Simulation summary

crystal & symmetry & system & method & remark & theoretical band gap [eV] \\
\hline
FeIr2Pt & I-4m2 & (100) surface, 5.7 Å film & DFT-HSE06 & - & 0.0 \\
Cu$_{4}$La$_{5}$Zn & No. 123 & (110) face, 5.1-Å-thick slab & DFT-HSE06 & - & 0.0 \\
MnGeO3 & C2/c & (001) surface, 10.3 Å film & DFT-HSE06 & not the ground state & 2.3 \\
CdSbI & P21/m & - & DFT (LDA) & - & 0.0 \\
La$_{3}$P$_{2}$S & No. 164 & - & DFT-HSE06 & - & 0.0 \\
CSb$_{2}$Ti$_{6}$ & No. 225 & - & HISS & - & 0.0 \\
double perovskite O$_{6}$SbSr$_{2}$Y & - & (010) face, 5.9-Å-thick slab & DFT-HSE06 & - & 3.8 \\
HfInRh$_{4}$Ti$_{2}$ & No. 12 & - & DFT-PBEsol & - & 0.0 \\
CuGa$_{3}$In & No. 11 & (010) face, 7.8-Å-thick slab & HSEsol & - & 0.0 \\
Al$_{3}$InN$_{2}$P$_{2}$ & No. 156 & - & HSEsol & - & 0.0 \\
Ta5Rh4Pd & P4/mmm & - & DFT-r2SCAN & - & 0.0 \\
CuNaTe$_{3}$Zr & No. 62 & (001) face, 10.8-Å-thick slab & DFT-HSE06 & - & 0.9 \\